Calculated properties

* calcite-type magnesium carbonate: PBE0 lattice constant a 4.633 Å, lattice constant c 15.055 Å; vs experiment: a = 4.633, c = 15.016 Å (magnesite)